Computed values

Formula  Case  Method  Remark  Result
surface reaction CH3CH(CH3)CH(CH3)CH3_ads → CH3CH(CH3)C(CH3)CH3_ads + H_ads on single-crystal Ru(10-11)  -  harmonic transition-state theory on optB88-vdW//rev-vdW-DF2  the same calculation in rev-vdW-DF2 missed its lab check on barriers  log₁₀ of the forward rate constant k_f (s⁻¹) at 200 °C 4.1; log₁₀ of the forward rate constant k_f (s⁻¹) at 300 °C 5.5; log₁₀ of the forward rate constant k_f (s⁻¹) at 400 °C 6.5; log10(k_rev/s⁻¹) at 300 °C, per site at unit coverages 6.0; log10 of the reactive sticking coefficient at 300 °C -2.9
dissociation of adsorbed BI3 into adsorbed BI2 and I on B-precovered Mo(110) (23.2 B atoms per nm²)  cell cross-section 1.12 nm^2  harmonic transition-state theory on optB88-vdW//rev-vdW-DF2  the same calculation in rev-vdW-DF2 missed its lab check on clean surfaces' barriers; an adsorbed state may be short-lived  log₁₀ of the forward rate constant k_f (s⁻¹) at 200 °C 11.8; log₁₀ of the forward rate constant k_f (s⁻¹) at 300 °C 11.9; log₁₀ of the forward rate constant k_f (s⁻¹) at 400 °C 11.9
surface reaction N(CH3)2_ads → CH3NCH2_ads + H_ads on single-crystal Ir(111)  -  harmonic transition-state theory on optB88-vdW//rev-vdW-DF2  the same calculation in rev-vdW-DF2 missed its lab check on barriers  log₁₀ of the forward rate constant k_f (s⁻¹) at 200 °C 8.7; log₁₀ of the forward rate constant k_f (s⁻¹) at 300 °C 9.5; log₁₀ of the forward rate constant k_f (s⁻¹) at 400 °C 10.0; log10(k_rev/s⁻¹) at 300 °C, per site at unit coverages 4.7
decomposition of surface-bound N₂H₄ to surface-bound NH₂NH and hydrogen adatom on Rh(111)  -  harmonic transition-state theory on RPBE//rev-vdW-DF2  -  log₁₀ of the forward rate constant k_f (s⁻¹) at 200 °C 5.5; log₁₀ of the forward rate constant k_f (s⁻¹) at 300 °C 6.7; log₁₀ of the forward rate constant k_f (s⁻¹) at 400 °C 7.6; log10(k_rev/s⁻¹) at 300 °C, per site at unit coverages 3.8; log10 of the reactive sticking coefficient at 300 °C -5.6
H–O bond cleavage in adsorbed OH, leaving H* and O*, on NiAl(110) with mixed Al/Ni termination  -  harmonic transition-state theory on optB88-vdW//rev-vdW-DF2  the same calculation in rev-vdW-DF2 missed its lab check on barriers  log₁₀ of the forward rate constant k_f (s⁻¹) at 200 °C 4.8; log₁₀ of the forward rate constant k_f (s⁻¹) at 300 °C 6.2; log₁₀ of the forward rate constant k_f (s⁻¹) at 400 °C 7.1; log10(k_rev/s⁻¹) at 300 °C, per site at unit coverages 2.5
surface reaction AlH3I_ads → AlH3_ads + I_ads on single-crystal Cu(111)  -  harmonic transition-state theory on rev-vdW-DF2  this method missed its lab check on barriers; a bond is so stretched that an adsorbate may be little more than its pieces  log₁₀ of the forward rate constant k_f (s⁻¹) at 200 °C 11.1; log₁₀ of the forward rate constant k_f (s⁻¹) at 300 °C 11.4; log₁₀ of the forward rate constant k_f (s⁻¹) at 400 °C 11.6